First-principles data

With r2SCAN meta-GGA, we obtain for an O atom (bonded to 1 In and 3 Zn; 2.69 Å from the defect) at an O vacancy (charge +2; the missing O was bonded to 1 Ga and 2 Zn; nearest metals Zn at 2.1 Å, Zn at 3.1 Å, Zn at 3.3 Å, Zn at 3.4 Å and In at 3.4 Å) in a-InGaZnO₄ at a low density of 5.24 g/cm³ (remark: not checked against measurements; a learned potential made the glass; includes a lasting rearrangement of the glass; without the cell's charged background, about 0.2 eV higher per unit of positive charge; with the core hole its sign may differ) an initial-state O 1s binding-energy shift (relative to its element's mean in the defect-free film) of 0.59 eV and an initial-state O 1s binding-energy shift (relative to the same atom without the defect) of 0.43 eV.